Computed values

Task: estimate the HSE06 hybrid DFT result for molybdenum incorporated on the titanium sublattice in tetragonal strontium titanium oxide (I4/mcm) (charge +1, spin 1/2, about C1 symmetry, nucleus: O with 1 Mo at 1.89 Å, 1 Ti at 2.10 Å and 2 Sr at 2.72 to 2.73 Å, 1.89 Å from the atom with the most spin) (remark: some of the distortion may be the host's own).
Answer: l = 1 component of the spin population in the atom's PAW sphere -0.018 electrons

Q: What does PBEsol on HSE06 geometries give for the indium–sulfur complex (In_Si–S_Si) in diamond cubic silicon (charge 0, spin 1/2, about C3v symmetry, nucleus: In with 3 Si at 2.52 Å and 1 S at 2.69 Å, part of the defect, 3.99 Å from the atom with the most spin) (remark: probably depends on the cell's size)?
A: The N↑ − N↓ in the atom's Voronoi cell is 0.018 electrons.

Task: estimate the DD-PBE0 on HSE06 geometries result for the magnesium–sulfur complex (Mg_Hf–S_O) in m-hafnium dioxide (charge -1, spin 1/2, on the O site with 3 Hf at a mean 2.08 Å, about C1 symmetry, nucleus: Hf with 7 O at 2.05 to 2.27 Å and 1 S at 2.88 Å, 2.88 Å from the atom with the most spin) (remark: this charge is never the stable one; the isotropic part lacks core polarization).
Answer: ¹⁷⁷Hf isotropic hyperfine parameter a_iso -11.8 MHz and dipolar ¹⁷⁷Hf hyperfine coupling constant T (A∥ = a_iso + 2T) 0.31 MHz

Task: estimate the DD-PBE0 on HSE06 geometries result for N on O's site next to interstitial Li in α-quartz SiO2 (P3221) (charge -1, spin 1/2, about C1 symmetry, nucleus: Li with 3 O at 1.85 to 2.10 Å, 1 N at 1.89 Å and 1 Si at 2.51 Å, part of the defect, 2.7 Å from the atom with the most spin) (remark: this charge is never the stable one).
Answer: ⁷Li Fermi contact coupling A_iso 1.48 MHz, dipolar HFCC A_dip of ⁷Li (A∥ = A_iso + 2A_dip) 0.85 MHz, ⁷Li quadrupole coupling constant (QCC) 0.27 MHz and N↑ − N↓ in the atom's Voronoi cell 0.004 electrons

Q: What does r2SCAN+rVV10 give for a C atom (in C12H33HfN4; bonded to 3 H and C; one of 4 alike) of reacted Hf(NEtMe)4 (turned into C12H33HfN4 (with H from the slab, on O)) on (111) facet of In2O3 in the bixbyite structure, hydroxylated to 3.4 bridging OH per nm² (adsorbate coverage of 0.56 per nm²) (remark: other products may be lower)?
A: The C–H bond length is 1.09 Å, the C–C bond length is 1.52 Å and the Δz above the uppermost heavy atom of the adsorbate-free surface is 2.5 Å.

Q: What does RPBE on rescaled r2SCAN geometries give for a free-standing 2.94 nm thick (110) film of MoSi2 (I4/mmm) (13 atomic layers, with 5.6 F atoms/nm² adsorbed in an ordered layer on the top face, 300 K, current along [1-10]) (remark: not checked against measurements)?
A: The ballistic conductance per unit width for a Fermi level shift of -0.2 eV is 9.63 G₀/nm, the ballistic conductance per unit width for a Fermi level shift of -0.1 eV is 7.26 G₀/nm, the ballistic conductance per unit width for a Fermi level shift of +0.1 eV is 8.47 G₀/nm and the ballistic conductance per unit width for a Fermi level shift of +0.2 eV is 8.15 G₀/nm.

Q: What does PBEsol on HSE06 geometries give for Ca on Al's site next to Zr on Al's site in α-Al2O3 (R-3c) (charge -1, spin 1/2, about C3 symmetry, nucleus: O with 4 Al at 1.83 to 1.99 Å, 4.36 Å from the atom with the most spin, mean of 3 alike)?
A: The ¹⁷O hyperfine coupling (A_xx + A_yy + A_zz)/3 is -0.81 MHz, the A_dip(¹⁷O) (A∥ = A_iso + 2A_dip) is -0.23 MHz, the ¹⁷O C_Q is 2.00 MHz and the N↑ − N↓ in the atom's Voronoi cell is 0.001 electrons.

Task: estimate the DFT (PBEsol) result for rock-salt MgO with 2 Al in place of Mg and 2 Li in place of Mg in a 16 f.u. cell (lowest-energy ordering found, zero-stress cell, space group P4/mmm, pseudocubic lattice parameters a ≤ b ≤ c, single domain at 0 K under fixed strain) (remark: the same calculation in r2SCAN+rVV10 missed its lab check; r2SCAN+rVV10 misses the rise in permittivity seen in real (Be,Mg)O films).
Answer: isotropic average of the static dielectric tensor 13.5, static relative permittivity along the a axis 17.1, static dielectric constant along b 11.7 and static relative permittivity along the c axis 11.7

Q: What does HSE06 hybrid DFT give for the cadmium–vacancy complex (Cd_Ga–V_P) in zinc blende gallium(III) phosphide (charge +1, spin 1/2, about Cs symmetry, nucleus: Ga with 3 P at 2.31 to 2.32 Å, 4.3 Å from the atom with the most spin) (remark: this charge is never the stable one; the isotropic part lacks core polarization)?
A: The ⁶⁹Ga principal hyperfine coupling constant (smallest in magnitude) is 7.40 MHz, the intermediate-magnitude principal value of the ⁶⁹Ga hyperfine tensor is 7.52 MHz and the largest-magnitude principal value of the ⁶⁹Ga hyperfine tensor is 79.9 MHz.

Q: What does HSE06 on r2SCAN geometries give for an extra Sb atom in hydrogenated amorphous silicon carbide (SiC:H) with 42% H (charge q = 0, average of all cells) (remark: not checked against measurements; the glass is a bond-switching model; a lower path may be missing)?
A: The E_m for migration 10 Å away from the lowest-energy site is 3.08 eV.

Task: estimate the rev-vdW-DF2 result for an ordered monolayer of the alkyne C8H6 (R-C≡CH → RCC* + ½ H2, R = phenyl) on clean Ni(111) (remark: not checked against measurements; a small difference, which magnifies errors).
Answer: differential reaction energy per molecule from 3.21 to 3.85 molecules/nm² (negative = favorable) -2.2 eV and differential reaction energy per molecule from 3.85 to 4.81 molecules/nm² (negative = favorable) -1.8 eV

Q: What does r2SCAN meta-GGA give for Os on Al's site in wurtzite AlN (P63mc) (net spin 0 μB at charge +1 and 1 μB at charge 0) (remark: this method missed its lab check)?
A: The trap level E_t − E_v (+1/0) is 2.69 eV and the trap depth E_c − E_t (+1/0) is 2.21 eV.

Task: estimate the RPBE//rev-vdW-DF2 result for the reaction Ni(EtCp)2(g) + 11/2 [AlH(CH3)2]2(g) → NiAl3(s) + 2 Al(EtCp)(CH3)2(g) + 6 Al(CH3)3(g) + 11/2 H2(g) (remark: this method missed its lab check, putting depositions too far uphill).
Answer: electronic reaction energy ΔE_r 0.23 eV, reaction free energy at 200 °C with each gas at 1 bar -4.77 eV, reaction free energy at 300 °C with each gas at 1 bar -5.73 eV and reaction free energy at 400 °C with each gas at 1 bar -6.69 eV

Task: estimate the HSE06 on r2SCAN geometries result for a Zn atom (bonded to 5 O; 3.97 Å from the defect) at interstitial H (charge +1; as a hydroxyl; nearest metals Zn at 2.5 Å, Zn at 2.5 Å, Zn at 2.5 Å, Zn at 2.6 Å and Zn at 2.8 Å) in amorphous 5:1:6 indium-gallium-zinc oxide (remark: such values missed their lab check; a learned potential made the glass; includes a lasting rearrangement of the glass; the sign means little, as η is near 1).
Answer: C_Q (e²qQ/h) of ⁶⁷Zn -25.3 MHz

Q: What does transition-state theory on rev-vdW-DF2//r2SCAN+rVV10 give for the reaction Ga(CH3)3(g) + H* → Ga(CH3)2* + CH4(g) (exchange with a surface group; the two bonds swap partners) at a surface Ge atom next to Ge on H-terminated Si(001)-(2×1) (cell area 2.36 nm²) (remark: not checked against measurements)?
A: The log10 of the pseudo-first-order rate constant (s⁻¹) for reaction of a free site with the gas at 1 Torr and 400 °C is -2.1, the log10 of the pseudo-first-order rate constant (s⁻¹) for reaction of a free site with the gas at 1 Torr and 600 °C is -1.3, the log10 of the pseudo-first-order rate constant (s⁻¹) for reaction of a free site with the gas at 1 Torr and 800 °C is -0.7, the log10 of the pseudo-first-order rate constant (s⁻¹) for reaction of a free site with the gas at 1 Torr and 1000 °C is -0.3, the log10(k/s⁻¹) from the adsorbed state at 400 °C is 5.9 and the log10(k/s⁻¹) from the adsorbed state at 600 °C is 7.2.

Q: What does r2SCAN ΔSCF on r2SCAN+rVV10 geometries give for a surface Zr atom (bonded to 6 O and H; 1.3 Å below the adsorbate-free surface's top heavy atom) beside intact adsorbed trisilylamine on bare monoclinic ZrO2(-111) (coverage 0.75 per nm²) (remark: its lab check passed, but had no case like this; at best metastable, as a reacted form is lower; less sure for a transition metal in a compound)?
A: The Zr 3d5/2 binding energy shift relative to the substrate peak is -0.05 eV, the initial-state part of BE(Zr 3d5/2) − BE(substrate Zr 3d5/2) is 0.03 eV and the relaxation contribution to the Zr 3d5/2 chemical shift with respect to the substrate peak is -0.08 eV.

Q: What does r2SCAN meta-GGA give for the non-polar Pbcn phase of HfO2 with 6.25% of the cations replaced by Gd and 1.56% of the O sites vacant for charge compensation (lattice-matched to the polar phase's (111) plane under +3% biaxial strain, own minimum-energy orientation, cation disorder from a single Hf30Gd2O63 SQS) (remark: not checked against measurements)?
A: The energy above the polar Pca2_1 film is 15.3 meV per formula unit.

Q: What does ωB97X-D3(BJ) give for the reactant complex of the gas-phase ligand exchange Pt(CH3)2(cod) + AlI3 → Pt(CH3)(cod)I + Al(CH3)I2 (singlet; cod: 1,5-cyclooctadiene)?
A: The ΔS(298 K, 1 bar) relative to separated reactants is -188.2 J/(mol K), the bond length d_Pt–Al of the additional bond between the two reacting species is 2.53 Å, the Pt–Al Mayer BO (additional inter-reactant bond) is 0.55, the bond length d_C–Al of the additional bond between the two reacting species is 2.90 Å, the C–Al Mayer BO (additional inter-reactant bond) is 0.13 and the total Hirshfeld charge of the reactant 1 fragment is 0.39 e.

Q: What does r2SCAN+rVV10 give for the polar Pca2₁ phase of HfO2 with 6.25 cat.% Lu and compensating vacancies on 1.56% of O sites ((111) thin film, in-plane biaxial strain 0%, one Hf30Lu2O63 quasirandom supercell, homogeneous ferroelectric switching with the path passing through the tetragonal polymorph)?
A: The mean anion displacement relative to the cations is 0.542 Å and the effective charge of an anion over its travel is -1.95 e.

Q: What does rev-vdW-DF2 give for SiH2I2 adsorbed on Si-terminated RhSi(011) (MnP type, axes b < a < c) carrying 12.6 preadsorbed Si per nm² (supercell area of 1.58 nm²) (remark: this method missed its lab check on clean surfaces; the search may have missed a lower arrangement of the layer)?
A: The ΔE_ads (negative for stable adsorption) is -0.64 eV.

Task: estimate the RPBE//r2SCAN+rVV10 result for the reaction HI(g) → I(surface) + 1/2 H2(g) on I/Rh(111) with 5.4 I atoms nm⁻² adsorbed on the originally clean surface (0.75 nm² supercell) (remark: r2SCAN+rVV10 missed its lab check; r2SCAN+rVV10's magnetism here may be an artefact).
Answer: average reaction energy from zero to this coverage -1.42 eV

Task: estimate the RPBE result for fluorine at the coincidence-lattice interface of aluminum (111) with the titanium-terminated (111) face of TiN (0.90 nm² of interface per solute atom, surface cell ratio 13:12, relative rotation 16.1°, residual TiN strain -1.7% / -1.7%) (remark: the same calculation in r2SCAN missed its lab check; an idealized interface, with no sites tried inside the TiN; the conductor would break within itself first; the fracture surfaces are metastable).
Answer: solute-induced change in the work of separation per solute atom in the Rice-Wang model, solute on the Al side after fracture (negative = embrittling) -1.11 eV

Q: What does DD-PBE0 give for the O2 interstitial in amorphous In-Zn oxide with a cation ratio of In:Zn = 1:1 (E_F at the conduction band minimum, O2 gas reservoir, average for sites adjoining voids) (remark: a learned potential made the glass; not checked against measurements, and a related check on crystals missed; without dispersion)?
A: The formation energy of the defect in the 0 charge state is 1.45 eV.

Q: What does DFT (PBEsol) give for Hf0.5Zr0.5O2:(Sc,Mo) in the polar Pca2₁ phase, on 12.5% and 6.25% of cation sites respectively (σ = 0, Hf13Zr13Sc4Mo2O64 SQS (one configuration), homogeneous P reversal through Pbcm, O anions traversing the metal planes) (remark: not checked against measurements)?
A: The polarisation switching barrier is 158.3 meV per formula unit, the energy difference between the reversed and initial states at fixed dopant positions is 0.8 meV per formula unit and the spontaneous polarisation along c, taken as half the switched charge is 71.4 μC/cm².